{"formula": "(0001)-oriented β-Si3N4 with 6.0 NH2 and 6.0 NH surface species per nm²", "case": "band of the N-H stretch of hydrogen-bonded NH bonded to two Si (the higher in wavenumber of 2 such; one mode per cell) at the reacting site after the step N-H* + SiHCl3 → N-SiHCl2* + HCl, 1.5 nm² cell", "xc": "r²SCAN+rVV10", "remark": "such values missed their lab check in r2SCAN+rVV10; the product may have lower forms; rough for a hydrogen-bonded group", "anharmonic wavenumber (Morse estimate) [cm-1]": 3127}
{"formula": "hydroxylated monoclinic ZrO2(001), with 7.5 bridging OH per nm²", "case": "band of the O-H stretch of hydrogen-bonded OH bonded to two Zr (the lower in wavenumber of 2 such; one mode per cell) at the reacting site after the step O-H* + MoO2Cl2 → O-MoO2Cl* + HCl, 1.1 nm² cell", "xc": "r²SCAN+rVV10", "remark": "such values missed their lab check in r2SCAN+rVV10; the product may have lower forms; rough for a hydrogen-bonded group", "anharmonic wavenumber (Morse estimate) [cm-1]": 2916}
{"formula": "α-cristobalite SiO2(101) with 4.9 single silanols per nm²", "case": "band of the O-H stretch of weakly hydrogen-bonded OH bonded to Si (the lower in wavenumber of 2 such; one mode per cell) at the reacting site before the step Ge-O-H* + HfCl4 → Ge-O-HfCl3* + HCl (earlier: GeCl4 binds at O-H and loses Cl as HCl, then H2O replaces the grafted group's Cl with OH, releasing HCl (three times)), 1.6 nm² cell", "xc": "r²SCAN+rVV10", "remark": "such values missed their lab check in r2SCAN+rVV10; rough for a hydrogen-bonded group", "anharmonic wavenumber (Morse estimate) [cm-1]": 3496}
{"formula": "OH-terminated amorphous InGaZnO4 (6.9 OH nm⁻²)", "case": "band of the O-H stretch of hydrogen-bonded OH bonded to two Zn (one mode per cell) at the reacting site before the step O-H* + O-WF5* → (O)2WF4* + HF (earlier: WF6 binds at O-H and loses F as HF), 1.2 nm² cell", "xc": "r²SCAN+rVV10", "remark": "such values missed their lab check in r2SCAN+rVV10; one small patch, and a learned potential made the glass; rough for a hydrogen-bonded group", "anharmonic wavenumber (Morse estimate) [cm-1]": 3499}
{"formula": "(10-10) surface of AlN with one OH group bonded to each outermost aluminum and one hydrogen atom to each outermost nitrogen", "case": "band of the O-H stretch of weakly hydrogen-bonded OH bonded to Al (one mode per cell) at the reacting site after the step O-H* + SiMe3(NMe2) → O-SiMe3* + HNMe2, 0.9 nm² cell", "xc": "r²SCAN+rVV10", "remark": "the product may have lower forms; rough for a hydrogen-bonded group", "anharmonic wavenumber (Morse estimate) [cm-1]": 3624}